{"compound": "In2Te5(I)", "method": "an optimally tuned hybrid (PBE-based)", "tuned SR EXX fraction [%]": 24.4, "Wannier function spread (tuning orbital) [Å²]": 3.58}
{"compound": "Ba2PbTiO6", "space_group": "Fm-3m", "method": "an optimally tuned hybrid (PBE-based)", "tuned SR EXX fraction [%]": 19.6, "Wannier function spread (tuning orbital) [Å²]": 1.40}
{"compound": "ordered In0.25Ga0.75N", "space_group": "Cmc2_1, #36", "method": "an optimally tuned hybrid (PBE-based)", "tuned SR EXX fraction [%]": 19.3, "Wannier function spread (tuning orbital) [Å²]": 2.06}
{"compound": "Li7NbO6", "space_group": "R3, #146", "method": "an optimally tuned hybrid (PBE-based)", "tuned SR EXX fraction [%]": 28.5, "Wannier function spread (tuning orbital) [Å²]": 1.02}